First-principles data

DFT (r2SCAN) predicts that the Heusler Pd2HfGa(331) surface has a work function of 4.44 eV. DFT (r2SCAN) gives neutral V(Ti) in Ti4CN3 (space group Pm-3m) a ΔM_tot per vacancy of 0.00 μ_B. r2SCAN+rVV10 predicts that CsCuZrS3 (space group Cmcm) has an average volume per atom of 23.6 A^3/atom. DFT (r2SCAN) predicts that orthorhombic Sr2ScGaO5 has a net magnetic moment μ of 0.00 μ_B/atom. DD-r2SCANH with spin-orbit coupling predicts that CsMg2P3O10 (space group Pbcn) has an offset of the lowest direct gap above the band gap computed with DD-r²SCANH of 0.00 eV. In the lab, Ti (P63/mmc) shows a cohesive energy of 4.9 eV per atom (heat of sublimation). In the lab, Ti (hexagonal, P63/mmc) shows a density of 4.507 g/cm³ (298 K). DFT (r2SCAN) gives Ti (space group Pm-3n) (spin-unpolarized) a mass density of 4.57 g cm⁻³, a cohesion energy of 4.44 eV/atom and an electronic density of states at the Fermi level N(E_F) of 2.892 per eV per atom. DFT (r2SCAN) predicts that Hf5GaSb3 (space group P63/mcm) has an E_form of -0.62 eV/atom. r2SCAN+rVV10 gives the Y3MgO(221) surface (space group Pm-3m) a specific surface energy of 1.30 J m⁻². DFT (r2SCAN) gives MnPd5 (space group P-62m) a site magnetic moment (max.) of 4.23 μ_B, a saturation magnetization of 0.73 T, an abs((N_↑ − N_↓)/(N_↑ + N_↓)) at E_F of 49 % and an E(lowest non-FM order) − E(FM) of 6 meV per magnetic atom. DFT-PBEsol gives the CeCu4Al(131) surface (space group Cmmm) a work function of 3.74 eV. DFT (r2SCAN) gives CoNiSb6 (space group C2/m) an average volume per atom of 23.7 A^3/atom. DFT-PBEsol gives the YbAu3(021) surface (space group Pmmn) a work function of 4.00 eV. r2SCAN, against HSE06's band edges predicts that N(O) in Bi2MoO6 (space group Aea2) has a donor level below the CBM of 1.66 eV. DFT (r2SCAN) predicts that TbHf15Ti16Al16 (space group P-3m1) (remark: 4f moments left out) has a site magnetic moment (max.) of 0.55 μ_B, a saturation magnetization of 0.00 T, an abs((N_↑ − N_↓)/(N_↑ + N_↓)) at E_F of 0.00 % and an E(lowest non-FM order) − E(FM) of -4 meV per magnetic atom. When AlAs (P63/mmc) is measured, the bulk modulus is 73 GPa (NiAs type, high-pressure phase, extrapolated to zero pressure, EDXD). r2SCAN+rVV10 gives NiAs-type AlAs an incompressibility of 95 GPa. B3LYP gives Ba7NiW8O32 (space group P1) a calculated band-gap energy of 4.30 eV. DFT-PBEsol predicts that the L12 Ni3Ge(110) surface (spin-unpolarized) has a specific surface energy of 2.35 J m⁻². hybrid DFT (HSE06) gives BaPd3S4 (space group Pm-3n) a calculated band-gap energy of 0.00 eV. r2SCAN+rVV10 gives TlAs (space group P63mc) an E_form of 0.10 eV/atom. the study of adsorption in HSE06+D4 (starting from r2SCAN's structures) gives the Ag2InAlSe4(110) surface (space group I-4) a HSE06-D4 E_ad of H of -0.38 eV. the study of doping limits (r2SCAN, against HSE06's band edges) gives Mg2Si2SbP3 (space group C2) an n-type doping limit (E_CBM − E_F) of -0.24 eV and a VBM-referenced Fermi energy at the hole-doping limit of 0.17 eV. DFT (r2SCAN) gives HgBe2Se3 (space group Cmc21) (no spin) a mass density of 6.16 g cm⁻³ and a cohesion energy of 3.29 eV/atom. DFT (r2SCAN) predicts that the HoFe4Al8(101) surface (space group I4/mmm) has a specific surface energy of 1.88 J m⁻². r2SCAN+rVV10 predicts that the (100) surface of cristobalite-like GeSe2 (space group I-42d) has a specific surface energy of 0.49 J m⁻².